GGA-PBEsol run on β-cobalt finished: density = 9.294 g/cm³, mean distance to the nearest neighbour = 2.460 Å, lattice constant a = 3.479 Å, mean distance from the Co site to its 12 nearest neighbours = 2.460 Å [expt.: density 8.8 g/cm³ (fcc, 298 K), a = 3.544 Å (αCo (fcc))]
PET-MAD-S 1.6 (machine-learned potential) run on ordered ZnSe0.5S0.25Te0.25 (Pm), (010) in-plane biaxial strain of -0.75% finished: volume = 23.1 Å³/atom
GGA-PBE run on barium beryllium oxide BaBe3O4 (P-62c) finished: formation energy = -2.71 eV/atom
GGA-PBEsol run on ScGaN2 (P3m1), +3% biaxial strain in the (11-20) plane finished: energy relative to the unstrained cell = 17.47 meV/atom, mean in-plane stress, positive in tension = 7.503 GPa
GGA-PBEsol run on KBe2BO3F2 (R32) finished: electron effective mass = 0.58 m_e
rSCAN run on Pb5C3Ge2 (R3m) (remark: doubtful: it includes the strain energy of another functional's geometry) finished: formation energy = 1.08 eV/atom
GGA-PBEsol run on Ta4NbC5 (P-6m2) finished: density of states within about 0.2 eV of the Fermi level = 0.786 states/eV per atom, shear modulus (Hill average) = 137.9 GPa, Young's modulus (Hill average) = 359.6 GPa, elastic constant C11 = 521.0 GPa, elastic constant C12 = 182.9 GPa, elastic constant C13 = 150.5 GPa
GGA-PBE run on rock salt titanium carbide (remark: without LO-TO splitting) finished: highest zone-center phonon = 513 cm-1